Simulation summary

* Sc/Nb co-substituted Pca2₁ Hf0.5Zr0.5O2 (Sc on 12.5% of cation sites, Nb on 12.5% of cation sites), zero stress, one Hf12Zr12Sc4Nb4O64 special quasirandom structure (SQS): r2SCAN+rVV10 (remark: not checked against measurements) calculated band gap E_g (counting any defect levels) 3.45 eV
* rs-MgO (16-f.u. supercell, 2 Mg replaced with Be), single quasirandom supercell, space group P1, (001) film with in-plane lattice fixed to that of VN: DD-PBE0 on r2SCAN+rVV10 geometries (remark: not checked against measurements) calculated band gap E_g 8.09 eV
* antipolar Pbca phase of ZrO2, coherent with the (111) plane of the polar phase at +1% biaxial strain, in its own most stable orientation: PBEsol (remark: not checked against measurements) calculated band gap E_g 3.73 eV
* Pca2₁ Hf0.5Zr0.5O2 with 6.25% Gd on cation sites, compensated by vacancies on 1.56% of O sites, polar-phase (111) in-plane lattice, ε_∥ = -2%, this phase in its lowest-energy epitaxial orientation, single quasirandom Hf15Zr15Gd2O63 supercell: HSE06 on r2SCAN+rVV10 geometries (remark: not checked against measurements; 4f levels left out) calculated band gap E_g (counting any defect levels) 4.85 eV
* Si-doped m-HfO2 (P21/c), 6.25 cat% Si, polar-phase (111) in-plane lattice, ε_∥ = +3%, this phase in its lowest-energy epitaxial orientation, single quasirandom Hf30Si2O64 supercell: r2SCAN+rVV10 (remark: not checked against measurements) calculated band gap E_g (counting any defect levels) 4.50 eV
* 180° DW on (010) in o-HfO2 (Pca21), with the tetragonal pattern reversed and the polar layers in register, which is locally Pbca, strained across the polar axis by 0% along a and -1.5% along b: HSE06 on r2SCAN+rVV10 geometries (remark: not checked against measurements) calculated band gap E_g (of a single domain, on the supercell's k-mesh) 6.13 eV, calculated band gap E_g (with the walls, on the supercell's k-mesh) 6.05 eV, upward shift of the valence band top from its single-domain position -0.01 eV, conduction band minimum relative to that of a single domain -0.09 eV
* Pca2₁ ZrO2 with 3.12% Zn on cation sites, compensated by vacancies on 1.56% of O sites, (111) film, -2% epitaxial strain, one Zr31ZnO63 SQS supercell: LDA (remark: not checked against measurements) calculated band gap E_g (counting any defect levels) 3.44 eV
* a 5-layer stack of WSe2 in AbA CaC AbA BaB AbA stacking, sites lettered from the bottom, anions in capitals: rev-vdW-DF2 with spin-orbit coupling (remark: not checked against measurements) calculated band gap E_g 0.92 eV